Ga6AlBN4As4 (P1) by PET-OMat-S (machine-learned potential) -> transverse speed of sound in a polycrystal 3.143 km/s, elastic Debye temperature 412.0 K
Sc2FeAg (P4/mmm), neutral Ag-on-Sc antisite, 32-atom cell, from the pure elements by r²SCAN -> formation energy 1.41 eV
cubic AlPt<sub>3</sub>, (311) surface, 4.7 Å film by GGA-PBEsol -> work function 5.29 eV
ScMgSe<sub>2</sub> (P-3m1, No. 164), point defect Cl<sub>Se</sub> (next to 3 Mg and 3 Sc), 1 in 18 by HSE -> substitution energy 1.28 eV
TaTi2O6 (P42/mnm), (001) surface, 17.9 Å film by r2SCAN+D3(BJ)-ATM -> density of states within about 0.2 eV of the Fermi level 0.260 states/eV per atom, spin polarisation near the Fermi level 89.27 %, largest spin moment on one atom 0.514 μB
Ga5Al2N5As2 (Cm) by r²SCAN -> density 5.350 g/cm³, mean distance to the nearest neighbour 2.004 Å, lattice constant a 24.40 Å, lattice constant b 3.392 Å, lattice constant c 4.755 Å, β of the conventional cell 100.9 °
Ga<sub>2</sub>AgAsSe<sub>2</sub> (F222, No. 22) by PET-OMat-S (machine-learned potential) -> bulk modulus 52 GPa
NbW3Mo6 (P21/m), (100) surface, 14.9 Å film by HSEsol -> density of states within about 0.2 eV of the Fermi level 0.523 states/eV per atom
Ga<sub>4</sub>Al<sub>2</sub>FeY<sub>2</sub> (I4/mmm, No. 139) by r²SCAN -> bulk modulus 86 GPa
La<sub>8</sub>Ge<sub>5</sub>Sb (I-4, No. 82), point defect V<sub>La</sub><sup>0</sup> (3-fold site), 28-atom cell, from the pure elements by optB86b-vdW (remark: doubtful: it includes the strain energy of another functional's geometry) -> formation energy 2.94 eV
InSc<sub>2</sub>LuYN<sub>5</sub> (C2, No. 5) by MACE-MPA-0 (machine-learned potential) -> formation energy -1.45 eV per atom
ordered ZnSe<sub>0.125</sub>Te<sub>0.875</sub> (P3m1, No. 156) by HSE -> calculated widest gap near the Fermi level 1.646 eV, calculated gap between filled and empty levels 1.646 eV
Pd3NiSe6 (R3) by GGA-PBEsol -> density of states within about 0.4 eV of the Fermi level 0.524 states/eV per atom
Zn<sub>2</sub>HgSSe<sub>2</sub> (Imm2, No. 44) by GGA-PBEsol -> transverse speed of sound in a polycrystal 1.947 km/s, elastic Debye temperature 228.0 K
Pt<sub>3</sub>PdFe (P-1, No. 2) by r²SCAN -> density of states within about 0.4 eV of the Fermi level 0.773 states/eV per atom, spin polarisation near the Fermi level -23.73 %, largest spin moment on one atom 3.459 μB
HfZr2TiS8 (Pm), sheet, 1 layer by HISS -> ionization energy 7.29 eV